DFT-r2SCAN gives Pt2VTi in I4/mmm, #139 an energy of formation of -0.84 eV per atom.

derived from G0W0 from HSE06 predicts that KTlBiF6 in Cmmm has a widening of HSE06's gap by G0W0 of 1.96 eV.

DFT-r2SCAN predicts that the (102) surface of AlY3H4 in P4/mmm, #123 has a surface energy of 1.10 J/m².

DFT-r2SCAN gives Al5Au2Mg3 in C2, #5 a density of 5.45 g/cm³, an energy above competing phases of 23 meV/atom, a cohesive energy of 3.30 eV/atom and a states at Fermi level of 0.23 per eV per atom.

DFT-r2SCAN gives InCuBa2S4 in P21/m, #11 a volume of 27.2 Å³ per atom.

r2SCAN+rVV10 gives BAsO3Se in R3, #146 a calculated band gap of 2.52 eV.

QSGW with the vertex predicts that platinum(II) sulfate in P42/m, #84 has a band gap by QSGW with the vertex of 5.84 eV and a least direct gap by QSGW with the vertex of 6.07 eV.

r2SCAN+rVV10 predicts that CrGa3Te6 in P-31m, #162 has a density of 5.68 g/cm³, an energy above competing phases of 14 meV/atom and a cohesive energy of 3.17 eV/atom.